compound	space group	functional	mean velocity of electrons over their first 50 nm at 300 kV/cm [10⁷ cm/s]	drift velocity of electrons at 300 kV/cm [10⁷ cm/s]
ScGa3N4	Cm	ensemble Monte Carlo (on r²SCAN's valleys corrected by HSE06)	3.53	1.95
ZnIn2SnO6	R3	ensemble Monte Carlo (on r²SCAN's valleys corrected by HSE06)	2.72	2.76
α-Ga4GeO8	C2/m	ensemble Monte Carlo (on r²SCAN's valleys corrected by HSE06)	1.97	2.07
LiNbO3-type MgSnO3	-	ensemble Monte Carlo (on r²SCAN's valleys corrected by HSE06)	1.79	1.85